Computed values

Q: What does r2SCAN+rVV10 give for Nb4Pd3Se12 (C2/m)?
A: The mean Bader basin volume V_Bader of Pd is 17.1 Å3, the mean Bader basin volume V_Bader of Nb is 13.1 Å3 and the mean Bader basin volume V_Bader of Se is 26.4 Å3.

Task: estimate the r2SCAN+rVV10 result for rhombohedral Bi2PtTe (R-3m).
Answer: mean Bader basin volume V_Bader of Pt 25.1 Å3, mean Bader basin volume V_Bader of Bi 24.8 Å3 and mean Bader basin volume V_Bader of Te 34.4 Å3

Task: estimate the r²SCAN result for CaBi2ScO6 (R3).
Answer: mean Bader basin volume V_Bader of Ca 11.8 Å3, mean Bader basin volume V_Bader of Bi 17.8 Å3, mean Bader basin volume V_Bader of Sc 8.7 Å3 and mean Bader basin volume V_Bader of O 14.8 Å3

Task: estimate the r²SCAN result for Ba3Ti4Nb4O21 (C2/c).
Answer: mean Bader basin volume V_Bader of Ba 23.4 Å3, mean Bader basin volume V_Bader of Ti 6.9 Å3, mean Bader basin volume V_Bader of Nb 9.0 Å3 and mean Bader basin volume V_Bader of O 13.5 Å3